Within HSE06, a nanosheet of Se2 Te1 is found to have a calculated widest band gap in the vicinity of the Fermi level of 2.139 eV and a calculated gap between the highest occupied and lowest unoccupied levels of 2.139 eV.
Within DD-r²SCANH, a neutral Ba vacancy (V$_{Ba}$) in Ba4 P2 S1 [I4$_1$/amd] (28-atom simulation cell) is found to have a total spin magnetic moment of the cell of 2 Bohr magnetons.
Within PET-OMat-S+D3(BJ) (machine-learned potential), a Te-for-Se substitution (Te$_{Se}$) (next to 2 Pd and 1 Sn) in PdSnSe$_4$ (palladium tin selenide) [C2/m] (1 in every 24 substituted) is found to have a substitution energy of 0.11 eV.
Within rev-vdW-DF2, a neutral Ir vacancy (V$_{Ir}$) in Ir$_2$PdSi$_2$ (iridium palladium silicide) [P4/mbm] (supercell size: 40 atoms, reference: pure elements) (remark: doubtful: it includes the strain energy of another functional's geometry) is found to have a ΔE$_f$ of 0.93 eV.
the Rh-Co-Al compound Rh$_2$CoAl [Fm$\bar{3}$m] was studied in SevenNet-l3i5 (machine-learned potential), where its polycrystalline P-wave velocity equals 5.482 km/s, its aggregate shear-wave velocity V$_S$ equals 2.250 km/s and its θ$_D$ from elastic constants equals 319.0 K.
CoTeBr [Pmmn] was studied in BEEF-vdW, where its mean density of states in a window of roughly ±0.4 eV centred on E$_F$ equals 0.806 states/eV per atom, its spin polarization P close to the Fermi level equals -7.40 % and its largest on-site spin moment equals 0.119 Bohr magnetons.
Within PBEsol, a Ti-for-Sc substitution (Ti$_{Sc}$) in Sc-Nb-Al compound ScNb$_2$Al [P4/mmm] (1 in every 8 substituted) is found to have a mean density of states in a window of roughly ±0.4 eV centred on E$_F$ of 0.870 states/eV per atom.
A neutral Pt vacancy (V$_{Pt}$) (next to 3 S and 3 Se) in Pt3 S4 Se4 Sn1 [Cm] (36-atom simulation cell) was studied in LDA (remark: doubtful: the cell, or its vacuum, may be too small for this result), where its calculated gap between the highest occupied and lowest unoccupied levels equals 0.105 eV.